First-principles data

| formula | space group | system | functional | remark | result |
|---|---|---|---|---|---|
| Au2InSn | R3m | - | DFT (r2SCAN) | - | DOS within ~0.2 eV of E_F 0.381 states/eV per atom; polarization-averaged intraband plasma energy 7.274 eV; bare in-plane plasma frequency ω_p,ab 7.365 eV; free-carrier plasma energy in the c direction 7.087 eV; orientationally averaged ρλ figure of merit 10.80 10⁻¹⁶ Ω m²; in-plane ρλ product 10.54 10⁻¹⁶ Ω m² |
| DyRuSi3 | I4mm | - | PBEsol+SOC | doubtful | DOS within ~0.2 eV of E_F 1.444 states/eV per atom |
| ZrNi2Si2 | I4/mmm | - | WC | - | DOS within ~0.2 eV of E_F 0.588 states/eV per atom |
| AgIn | Amm2 | - | DFT (PBEsol) | doubtful | DOS within ~0.2 eV of E_F 0.363 states/eV per atom |
| NbPdGe | P6_3/mmc | - | hybrid DFT (HSE06) | - | DOS within ~0.2 eV of E_F 0.331 states/eV per atom; Hill shear modulus 66.02 GPa; Young's modulus (Voigt–Reuss–Hill average) 177.9 GPa; C11 308.0 GPa; C12 178.5 GPa; C13 126.6 GPa |
| La2Pt2Al | Immm | in the La2Ni2Al lattice | AM05 | - | DOS within ~0.2 eV of E_F 0.644 states/eV per atom |
| PdNi2AgSn2 | Cmmm | - | AM05 | - | DOS within ~0.2 eV of E_F 0.497 states/eV per atom |
| HfVW2 | F-43m | - | hybrid DFT (HSE06) | - | DOS within ~0.2 eV of E_F 1.006 states/eV per atom; mean Fermi speed 5.554 10⁵ m/s |
| Ir3Ga2Al | P4/mmm | - | SCAN | - | DOS within ~0.2 eV of E_F 0.351 states/eV per atom |
| ZrSe2 | R3m | in the MoSe2 lattice | r2SCAN+D3(BJ) | - | DOS within ~0.2 eV of E_F 0.282 states/eV per atom; mean Fermi speed 2.662 10⁵ m/s |
| ordered Al0.5Ga0.5 | P-6m2 | - | v2-sregTM | - | DOS within ~0.2 eV of E_F 0.420 states/eV per atom |
| LiS8 | P-1 | at 1.5 GPa | DFT (LDA) | - | DOS within ~0.2 eV of E_F 0.229 states/eV per atom |
| Zn3Al | C2/m | (010) biaxial strain, ε = -2% | optB88-vdW | - | DOS within ~0.2 eV of E_F 0.278 states/eV per atom; mean Fermi speed 13.72 10⁵ m/s |
| Ti2ZrVGe2 | P-4m2 | - | DFT (PBEsol) | - | DOS within ~0.2 eV of E_F 0.873 states/eV per atom |
| BaTi2Ir2 | I4/mmm | - | PBEsol+U | - | DOS within ~0.2 eV of E_F 1.021 states/eV per atom |
| Nb2Pt | I4/mcm | at 3 GPa | DFT (LDA) | - | DOS within ~0.2 eV of E_F 0.963 states/eV per atom |